Calculated properties

GGA-PBEsol gives W diffusion along the Σ11 (332)[1-10] symmetric tilt grain boundary in bcc Mo (remark: the same calculation in r2SCAN missed its lab check) a W_Mo–V_Mo pair migration barrier along [1-10] of 1.56 eV, a W_Mo–V_Mo pair migration barrier along [11-3] of 1.12 eV, a migration energy of the W interstitial or interstitialcy along [1-10] of 1.09 eV and a migration energy of the W interstitial or interstitialcy along [11-3] of 0.86 eV.